Computed values

According to MACE-MPA-0 (machine-learned potential), the Ni-Cu-Al compound NiCu2Al4 [#139] has a lowest optical phonon at the zone centre (negative if imaginary) of 47.15 cm⁻¹.
According to PBEsol, Ba3P2O2Se6 [P-3m1] has a lowest optical phonon at the zone centre (negative if imaginary) of -36.73 cm⁻¹.
At the PBEsol level, the Sr-Au compound SrAu2 [#227] shows a lowest optical phonon at the zone centre (negative if imaginary) of 55.76 cm⁻¹.
According to MACE-MPA-0 (machine-learned potential), the Ta-W-Mo compound TaW2Mo2 [#139] has a lowest optical phonon at the zone centre (negative if imaginary) of 99.99 cm⁻¹.